crystal	system	theory	remark	result
amorphous In-Ga-Zn-O (In:Ga:Zn = 1:4:1)	O atom (bonded to 1 In, 2 Ga and 1 Zn; 3.18 Å from the defect) at an O vacancy (charge 0; the missing O was bonded to 3 Ga; nearest metals Ga at 1.4 Å, Ga at 1.7 Å, Ga at 2.0 Å, Ga at 3.3 Å and Ga at 3.7 Å)	HSE06 on r2SCAN geometries	such values missed their lab check; a learned potential made the glass; includes a lasting rearrangement of the glass	quadrupole coupling C_Q of ¹⁷O -2.68 MHz
amorphous gallium-zinc oxide (1:5 Ga:Zn)	O atom (bonded to 1 Ga and 2 Zn; 2.78 Å from the defect) at an O vacancy holding two H (charge 0; as two H on metals; the missing O was bonded to 4 Zn; nearest metals Zn at 2.0 Å, Zn at 2.1 Å, Zn at 2.4 Å, Zn at 2.8 Å and Zn at 2.9 Å)	HSE06 on r2SCAN geometries	such values missed their lab check; a learned potential made the glass; includes a lasting rearrangement of the glass; the sign means little, as η is near 1	quadrupole coupling C_Q of ¹⁷O -5.17 MHz
amorphous In-Ga-Zn oxide (In:Ga:Zn = 3:1:1)	O atom (neighbours In at 2.04 Å (which has 5 O), In at 2.08 Å (6 O), In at 2.10 Å (4 O); 2.67 Å from the defect) at an O vacancy holding one H (charge -1; as H on metal; the missing O was bonded to 2 In and 2 Zn; nearest metals Zn at 1.7 Å, In at 1.9 Å, Zn at 2.2 Å, In at 2.4 Å and Zn at 3.3 Å)	HSE06 on r2SCAN geometries	such values missed their lab check; a learned potential made the glass; it may ionize in a larger cell; metals trap two of the electrons, and in HSE06 such forms are almost never as stable as charge +1	quadrupole coupling C_Q of ¹⁷O 4.95 MHz; field-gradient asymmetry η 0.48
amorphous In-Ga oxide (In:Ga = 1:5)	O atom (bonded to 3 Ga; 2.73 Å from the defect) at an O vacancy (charge +2; the missing O was bonded to 3 Ga; nearest metals Ga at 2.2 Å, Ga at 2.3 Å, Ga at 2.3 Å, Ga at 3.4 Å and In at 3.4 Å)	r²SCAN	such values missed their lab check; a learned potential made the glass	quadrupole coupling C_Q of ¹⁷O 5.62 MHz; field-gradient asymmetry η 0.44
amorphous In-Ga-Zn-O (In:Ga:Zn = 1:3:6)	O atom (bonded to 1 In, 1 Ga and 2 Zn; 2.97 Å from the defect) at an O vacancy with one H 2.3 Å away (charge -1; as H on metal; the missing O was bonded to 1 Ga and 3 Zn; the metals nearest to the vacant site are Ga at 1.5 Å, Zn at 1.7 Å, Zn at 1.7 Å, Zn at 2.6 Å and In at 3.4 Å)	r²SCAN	such values missed their lab check; a learned potential made the glass; metals trap two of the electrons, and in HSE06 such forms are almost never as stable as charge +1	quadrupole coupling C_Q of ¹⁷O -3.22 MHz; field-gradient asymmetry η 0.84
amorphous In-Ga-Zn-O (In:Ga:Zn = 3:2:1)	O atom (bonded to 2 In and 1 Ga; 3.49 Å from the defect) at an O vacancy (charge +2; the missing O was bonded to 1 In, 2 Ga and 1 Zn; nearest metals In at 2.3 Å, Ga at 2.3 Å, Ga at 2.4 Å, Zn at 2.9 Å and Ga at 3.0 Å)	r²SCAN	such values missed their lab check; a learned potential made the glass	quadrupole coupling C_Q of ¹⁷O 4.80 MHz; field-gradient asymmetry η 0.50
amorphous In-Ga-Zn-O (In:Ga:Zn = 2:3:1)	O atom (bonded to 2 In and 2 Ga at 1.87 to 2.41 Å), quenched structure 5, no defects	LAK on r2SCAN geometries	such values missed their lab check; a learned potential made the glass; the sign means little, as η is near 1	quadrupole coupling C_Q of ¹⁷O 2.55 MHz
amorphous InGaZnO4 (cooled at 270 K/ps)	O atom (bonded to 1 In, 1 Ga and 2 Zn; 3.97 Å from the defect) at an O vacancy holding one H (charge -1; as H on metal; the missing O was bonded to 1 In, 1 Ga and 2 Zn; nearest metals Ga at 1.7 Å, Zn at 1.9 Å, In at 2.1 Å, Zn at 2.2 Å and Zn at 3.4 Å)	r²SCAN	such values missed their lab check; a learned potential made the glass; metals trap two of the electrons, and in HSE06 such forms are almost never as stable as charge +1	quadrupole coupling C_Q of ¹⁷O -2.60 MHz; field-gradient asymmetry η 0.31